First-principles data

Within r²SCAN, Zr<sub>2</sub>Pd<sub>3</sub>Cu<sub>4</sub> [C2/m] is found to have a real part of the dielectric function at 633 nm of 7.4 and an ε<sub>2</sub> at 633 nm of 20.